Simulation summary

Calculations on MgBaO2 [P3121, No. 152] with r²SCAN+rVV10 yield a volume of 16.8 Å³/atom.